Computed values

According to DFT-PBEsol, Sn2GeSe3 [Cm] has a cell volume per atom of 24.7 Å³ per atom.

According to rVV10, CoBr3 [C2/m] has a cell volume per atom of 24.7 Å³ per atom.

According to BLYP, LuRhF$_{6}$ [#148] has a cell volume per atom of 15.5 Å³ per atom.

At the DFT-r2SCAN level, Sn2Ge5Pb [R3m] shows a cell volume per atom of 28.2 Å³ per atom.

At the vdW-DF3-opt2 level, Mg$_{2}$ScZrAu$_{2}$In$_{2}$ [#115] shows a cell volume per atom of 19.9 Å³ per atom.

At the DFT (LDA) level, CdSiF$_{6}$ [#148] (under biaxial strain of +1% in the (10$\bar{1}$0) plane) shows a cell volume per atom of 11.5 Å³ per atom.

At the DFT-r2SCAN level, AgCd$_{2}$InSe$_{4}$ [#121] shows a cell volume per atom of 28.5 Å³ per atom.

According to DFT-r2SCAN, Mg$_{2}$CdHgZn$_{2}$Te$_{6}$ [#3] (under biaxial strain of -2.4% in the (001) plane) has a cell volume per atom of 28.4 Å³ per atom.

According to N12, Y2AuCu [P4/mmm] has a cell volume per atom of 21.7 Å³ per atom.

At the PET-OMat-S (machine-learned potential) level, LaYO$_{3}$ [#164] (at a pressure of 7.5 GPa) shows a cell volume per atom of 14.3 Å³ per atom.

At the DFT (LDA) level, Au2Br3Cl [Pm] (remark: doubtful: it relaxed to a cell whose proportions differ from the given one's by over 8%) shows a cell volume per atom of 25.2 Å³ per atom.

At the DFT-r2SCAN level, BaHfN$_{2}$ [#129] shows a cell volume per atom of 17.8 Å³ per atom.